Calculated properties

compound; case; functional; shortest bond from adsorbate N to surface Ga [Å]; largest change in C-N bond length on adsorption [Å]
pyridine adsorbed on bare GaN(10-10); coverage 1.01 per nm², intact; r2SCAN+rVV10; 2.07; 0.010